{"compound": "amorphous gallium zinc oxide with an atomic Ga:Zn ratio of 1:5", "system": "Zn atom (bonded to 4 O; 3.26 Å from the defect) at interstitial H (charge -1; as H on metal; nearest metals Zn at 1.7 Å, Zn at 1.7 Å, Ga at 2.9 Å, Zn at 3.2 Å and Zn at 3.2 Å)", "method": "r2SCAN", "remark": "such values missed their lab check; a learned potential made the glass; usually not the lowest form at this charge", "quadrupole coupling C_Q of ⁶⁷Zn [MHz]": 18.4, "field-gradient asymmetry η": 0.43}
{"compound": "amorphous gallium zinc oxide with an atomic Ga:Zn ratio of 1:1", "system": "Zn atom (bonded to 4 O at 1.92 to 2.09 Å), quenched sample no. 6, free of defects", "method": "r2SCAN", "remark": "such values missed their lab check; a learned potential made the glass", "quadrupole coupling C_Q of ⁶⁷Zn [MHz]": 21.1, "field-gradient asymmetry η": 0.89}